Computed values

DFT-r2SCAN predicts that tetragonal CsRh6Al4As2 [P4/mmm, tetragonal] has an E_surf for the lowest-energy termination of the most easily formed face of 0.10 J/m2 and a Φ (lowest-energy face, lowest-energy termination) of 1.59 eV.
r2SCAN+rVV10 predicts that rhombohedral CsLa2ThSb2Te2 [R-3m, rhombohedral] has an E_surf for the lowest-energy termination of the most easily formed face of 0.45 J/m2.
r2SCAN+rVV10 gives tetragonal Sr2LaO3 [I4/mmm, tetragonal] an E_surf for the lowest-energy termination of the most easily formed face of 0.57 J/m2 and a Φ (lowest-energy face, lowest-energy termination) of 3.13 eV.
DFT-r2SCAN predicts that trigonal Ho14Si3As13 [P-3m1, trigonal] (element: Si) has an E_surf for the lowest-energy termination of the most easily formed face of 0.68 J/m2, a Φ (lowest-energy face, lowest-energy termination) of 4.85 eV and a plan-view Si share of the lowest-surface-energy plane of 85 %.
DFT-r2SCAN gives B2 LaMg [Pm-3m, cubic] an E_surf for the lowest-energy termination of the most easily formed face of 0.84 J/m2 and a Φ (lowest-energy face, lowest-energy termination) of 3.27 eV.
DFT-PBEsol predicts that tetragonal Sr2YS3 [I4/mmm, tetragonal] has an E_surf for the lowest-energy termination of the most easily formed face of 0.42 J/m2 and a Φ (lowest-energy face, lowest-energy termination) of 1.60 eV.
DFT-r2SCAN predicts that Ba2Nb2O5N [I4/mmm] has an E_surf for the lowest-energy termination of the most easily formed face of 0.59 J/m2.
DFT-r2SCAN gives rhombohedral Ti5C3O2 [R-3m, rhombohedral] an E_surf for the lowest-energy termination of the most easily formed face of 1.64 J/m2 and a Φ (lowest-energy face, lowest-energy termination) of 4.63 eV.
DFT-r2SCAN predicts that trigonal MnCo6Ir2 [P-31m, trigonal] (element: Ir) has an E_surf for the lowest-energy termination of the most easily formed face of 1.75 J/m2, a Φ (lowest-energy face, lowest-energy termination) of 5.02 eV and a plan-view Ir share of the lowest-surface-energy plane of 62 %.
DFT-r2SCAN gives orthorhombic NbAs [Pmmn, orthorhombic] an E_surf for the lowest-energy termination of the most easily formed face of 0.86 J/m2 and a Φ (lowest-energy face, lowest-energy termination) of 4.41 eV.
DFT-r2SCAN predicts that orthorhombic Ba6Sr4Ac2Cu3O6N6 [Immm, orthorhombic] has an E_surf for the lowest-energy termination of the most easily formed face of 0.30 J/m2.
r2SCAN+rVV10 predicts that tetragonal BaLa4As2Se2S [I4/mmm, tetragonal] has an E_surf for the lowest-energy termination of the most easily formed face of 0.52 J/m2.
DFT-r2SCAN predicts that W8TcSi [P4mm] (element: Si) has an E_surf for the lowest-energy termination of the most easily formed face of 3.05 J/m2, a Φ (lowest-energy face, lowest-energy termination) of 4.84 eV and a plan-view Si share of the lowest-surface-energy plane of 10 %.
DFT-r2SCAN gives CaMgB4 [Cmmm] an E_surf for the lowest-energy termination of the most easily formed face of 0.89 J/m2 and a Φ (lowest-energy face, lowest-energy termination) of 3.02 eV.
r2SCAN+rVV10 predicts that tetragonal RaLa2SnOS [P4/nmm, tetragonal] has an E_surf for the lowest-energy termination of the most easily formed face of 0.39 J/m2 and a Φ (lowest-energy face, lowest-energy termination) of 2.07 eV.
DFT-r2SCAN predicts that W8CoAl [Cmmm] (element: Al) has an E_surf for the lowest-energy termination of the most easily formed face of 2.01 J/m2, a Φ (lowest-energy face, lowest-energy termination) of 4.47 eV and a plan-view Al share of the lowest-surface-energy plane of 64 %.